First-principles data

r2SCAN run on (103) ordered ZnSb₁.₅As₀.₅ surface (P4₁, #76) (remark: may be polar) finished: γ_surf = 0.5 J m-2